Calculations on CaO6Pt3 in Cmmm, orthorhombic with HSE yield a net magnetic moment of 0.00 μB/atom.
With r2SCAN+U, we obtain for O6UV2 in P-1, triclinic a net magnetic moment of 0.44 μB/atom.
With HSE, we obtain for ordered Mg0.75Hg0.25S in P-43m, cubic a net magnetic moment of 0.00 μB/atom.
With r2SCAN+U, we obtain for Li4Ni3Fe3Sn2O16 in Cm a net magnetic moment of 0.43 μB/atom.
With r²SCAN, we obtain for ZrSnS3 in Pnma a net magnetic moment of 0.00 μB/atom.
Calculations on As3KPd5 in Cmcm, orthorhombic with r²SCAN yield a net magnetic moment of 0.00 μB/atom.
With r²SCAN, we obtain for LuSi in Cmcm, orthorhombic a net magnetic moment of 0.00 μB/atom.
With r2SCAN+U, we obtain for Cu2CoO4 in Fd-3m a net magnetic moment of 0.14 μB/atom.
With r²SCAN, we obtain for Ca2CoNi2As3 in Immm (remark: the magnetic order is undecided) a net magnetic moment of 0.09 μB/atom.
With r²SCAN, we obtain for SZr3 in Cmcm, orthorhombic a net magnetic moment of 0.00 μB/atom.
With r²SCAN, we obtain for Li2RhGa in F-43m a net magnetic moment of 0.00 μB/atom.
With GGA-PBEsol, we obtain for Ta63NbN64 in Fm-3m a net magnetic moment of 0.00 μB/atom.
Calculations on GaV3N2 in P63/mmc with r²SCAN yield a net magnetic moment of 0.00 μB/atom.
With r2SCANh, we obtain for Y17Ir6AsO36 in P1 a net magnetic moment of 0.00 μB/atom.
Calculations on FeCoB2 in Pmc21 with r²SCAN (remark: the magnetic order is undecided) yield a net magnetic moment of 0.00 μB/atom.
With r²SCAN, we obtain for Sr2TaO4 in I4/mmm a net magnetic moment of 0.00 μB/atom.
Calculations on Sn5Te6 in C2/m, monoclinic with HSE yield a net magnetic moment of 0.00 μB/atom.
Calculations on GaO3Sc in R3c, rhombohedral with r²SCAN yield a net magnetic moment of 0.00 μB/atom.
Calculations on Zr6NiSb2 in P-62m with r²SCAN yield a net magnetic moment of 0.00 μB/atom.
With r²SCAN, we obtain for Bi16GaO56Sn15 in P-1, triclinic (remark: the magnetic order is undecided) a net magnetic moment of 0.01 μB/atom.
Calculations on NaO3PbRb in C2/c, monoclinic with r²SCAN yield a net magnetic moment of 0.00 μB/atom.
Calculations on Au2Na3Sn in Fd-3m, cubic with r²SCAN yield a net magnetic moment of 0.00 μB/atom.
With HSE06+D3, we obtain for Cu2MgGeSe4 in I-42m a net magnetic moment of 0.00 μB/atom.
With r²SCAN, we obtain for Si4Th5 in P41212, tetragonal a net magnetic moment of 0.00 μB/atom.
With r2SCAN+rVV10, we obtain for F36MnMo3O4Sb4 in P1, triclinic (remark: the magnetic order is undecided) a net magnetic moment of 0.02 μB/atom.
Calculations on Ba2CrO6Sb in P63/mmc, hexagonal with r²SCAN yield a net magnetic moment of 0.00 μB/atom.
Calculations on FeLa6Sn2 in Fm-3m, cubic with r²SCAN yield a net magnetic moment of 0.00 μB/atom.
With r²SCAN, we obtain for HoNi4Zn8 in I4/mmm, tetragonal (remark: 4f moments left out) a net magnetic moment of 0.00 μB/atom.
Calculations on AlOZr6 in R-3, rhombohedral with r²SCAN yield a net magnetic moment of 0.00 μB/atom.
With r²SCAN, we obtain for InPdSr in Pnma, orthorhombic a net magnetic moment of 0.00 μB/atom.
Calculations on Mo8Cr in I4/mmm with r²SCAN yield a net magnetic moment of 0.00 μB/atom.
Calculations on HfTi6Sn4 in R-3m with r²SCAN (remark: the magnetic order is undecided) yield a net magnetic moment of 0.00 μB/atom.